Computed values

At the DFT-HSE06 level, cadmium dichloride(001) surface in Pnnm (5.8-Å-thick slab) shows an IP of 8.18 eV.
According to DFT-PBE, NbWAlC in P-6m2 has a cell parameter a of 3.073 Å and a c lattice constant of 13.69 Å.
At the DFT-PBEsol level, ScNi6C2TeS in Pm (remark: doubtful: the cell and its end members may not have kept one structure) shows an excess enthalpy over a mechanical mixture of Pm ScNi6C2Te2 and Pm ScNi6C2S2 of 1.673 meV per atom.
According to DFT-PBE, RuIr in P-6m2 has a D(E) averaged from about 0.2 eV below to about 0.2 eV above E_F of 0.965 states/eV per atom and a Fermi velocity averaged over the Fermi surface of 5.110 10⁵ m/s.
According to WC, the (010) surface of TaW in Cmmm (4.6 Å film) has a D(E) averaged from about 0.2 eV below to about 0.2 eV above E_F of 1.289 states/eV per atom.
According to MACE-MPA-0+D3(BJ) (machine-learned potential), Ba2ZrPbO6 in Fm-3m has a B_0 of 135 GPa.
At the DFT-PBE level, KNaTaAsO6 in F-43m shows a B_0 of 180 GPa.
According to PBE0@PBE, a (10-10) film of AlN (about 14 Å thick, with In for the outermost Al) has a calculated energy gap of 2.43 eV.
At the PET-OMAD-S (machine-learned potential) level, ordered HgS0.5Se0.5 in P3m1 shows an E_f of -0.19 eV atom⁻¹.
According to DFT-PBEsol, a neutral silicon-site vacancy (site 2 of 2) in ordered Ge0.25Si0.75O2 in C2 (24-atom supercell) has an average outward displacement of the defect's nearest neighbors of -0.243 Å and a largest displacement of a host atom of 0.908 Å.
According to DFT-PBEsol, the (001) surface of rutile-type ZrO2 in P42/mnm (8.1 Å film) has a mean nearest-neighbor separation of 2.006 Å, a z_max − z_min of the slab's atomic positions of 6.428 Å and a shortest interatomic contact of 1.954 Å.
At the DFT-r2SCAN level, KNiS2 in C2/c shows a D(E) averaged from about 0.2 eV below to about 0.2 eV above E_F of 0.516 states/eV per atom.